Computed values

compound & symmetry & functional & ΔE relative to Pm$\bar{3}$m [meV per atom] \\
\hline
lead hafnate & P4mm, #99 & DFT (LDA) & -26.73 \\